Within RPBE on r2SCAN geometries, K dissolved in ScAl in Pm-3m (rich limits set by the pure elements or spontaneous vacancies, ignoring other compounds) (remark: the same calculation in r2SCAN missed its lab check; may not be converged with the cell's size; this route is in doubt) is found to have an equilibrium Ea for Sc-vacancy-assisted diffusion from the ground-state site, Sc-rich of 2.53 eV and an activation energy for Sc-vacancy-mediated diffusion at equilibrium under Al-rich conditions, referenced to the most stable site of 1.67 eV.